- tetragonal Al2ZrSc (P4/mmm), (110)-oriented surface, top layer Al2ZrSc, then Al2ZrSc: r²SCAN direction-averaged surface stress (tensile positive) 2.4 N/m
- orthorhombic ZrSc2O (Cmmm), (100)-oriented surface, top layer ZrSc2O, then ZrSc2O: r²SCAN direction-averaged surface stress (tensile positive) 2.1 N/m